First-principles data

When Ti3Sb (Pm-3n) is calculated with r2SCAN, the volume scaling exponent of the magnetic moment is 1.06 and the bulk modulus is 121 GPa.

We ran r2SCAN on monoclinic Zr₅Fe (C2/m) and found that its volume scaling exponent of the magnetic moment is 1.89 and its bulk modulus is 95.4 GPa.

When rhombohedral NaCeSe₂ (R3̄m) is calculated with r²SCAN+rVV10, the volume scaling exponent of the magnetic moment is 0.07 and the bulk modulus is 37.7 GPa.

We ran r²SCAN+rVV10 on Na3Mn4Te6 (C2/m) and found that its volume scaling exponent of the magnetic moment is 0.12 and its bulk modulus is 21.5 GPa.

We ran r2SCAN on orthorhombic NiPt₂ (Cmcm) and found that its volume scaling exponent of the magnetic moment is 0.81 and its bulk modulus is 241 GPa.

We ran r2SCAN on tetragonal Ti₄VFe₃ (P4/mmm) and found that its volume scaling exponent of the magnetic moment is 2.71 and its bulk modulus is 171 GPa.

We ran r²SCAN+rVV10 on monoclinic MnRhSb₆ (C2/m) and found that its volume scaling exponent of the magnetic moment is 1.72 and its bulk modulus is 67.2 GPa.

When Sr2ErReO6 (Fm-3m) is calculated with r2SCAN (remark: 4f moments left out), the volume scaling exponent of the magnetic moment is 0.08 and the bulk modulus is 164 GPa.

When orthorhombic TaCo₂B₃ (Pnma) is calculated with r2SCAN, the volume scaling exponent of the magnetic moment is 2.87 and the bulk modulus is 292 GPa.

When monoclinic Ni₂RhIr (Cm) is calculated with r2SCAN, the volume scaling exponent of the magnetic moment is 12.9 and the bulk modulus is 228 GPa.

When orthorhombic Ag₂Cr₃TaS₈ (P222₁) is calculated with r2SCAN, the volume scaling exponent of the magnetic moment is 0.44 and the bulk modulus is 82.2 GPa.

When cubic MgCoRhSn (F4̄3m) is calculated with r2SCAN, the volume scaling exponent of the magnetic moment is 1.39 and the bulk modulus is 133 GPa.

When rhombohedral Ba₆PdAg (R3̄) is calculated with r2SCAN, the volume scaling exponent of the magnetic moment is 0.11 and the bulk modulus is 12.2 GPa.

We ran r2SCAN on tetragonal CaCrMnC₂ (I4̄m2) and found that its volume scaling exponent of the magnetic moment is 0.61 and its bulk modulus is 102 GPa.

When NiSbBO5 (C2/c) is calculated with r²SCAN+U, the volume scaling exponent of the magnetic moment is -0.03 and the bulk modulus is 156 GPa.

When orthorhombic Co₂N (Pnnm) is calculated with r2SCAN, the volume scaling exponent of the magnetic moment is 3.93 and the bulk modulus is 197 GPa.

When trigonal ScMg₃Co₈ (P3m1) is calculated with r2SCAN, the volume scaling exponent of the magnetic moment is 0.66 and the bulk modulus is 131 GPa.

When monoclinic Ag₃MnPd₃O₈ (C2/m) is calculated with r2SCAN, the volume scaling exponent of the magnetic moment is 0.11 and the bulk modulus is 67.1 GPa.

When rhombohedral Hf₂V₃Cr (R3̄m) is calculated with r2SCAN, the volume scaling exponent of the magnetic moment is 3.01 and the bulk modulus is 108 GPa.

When tetragonal YMn₂Al₂C (P4/mmm) is calculated with r2SCAN, the volume scaling exponent of the magnetic moment is 1.32 and the bulk modulus is 104 GPa.

When orthorhombic Sr₃Ca₄ (Immm) is calculated with r2SCAN, the volume scaling exponent of the magnetic moment is 0.14 and the bulk modulus is 14.9 GPa.

We ran r2SCAN on orthorhombic GdFeC₂ (Amm2) and found that its volume scaling exponent of the magnetic moment is 0.38 and its bulk modulus is 139 GPa.

When ScZrCo2 (P4/mmm) is calculated with r2SCAN, the volume scaling exponent of the magnetic moment is 1.65 and the bulk modulus is 121 GPa.

When orthorhombic LiCe₂MnS₅ (Cmc2₁) is calculated with r2SCAN, the volume scaling exponent of the magnetic moment is 0.35 and the bulk modulus is 63.3 GPa.